Calculated properties

With r2SCAN, we obtain for MoIr<sub>2</sub>Al (P4/mmm) (remark: without LO-TO splitting) a highest phonon wavenumber at q = 0 (without LO–TO splitting) of 376 cm-1.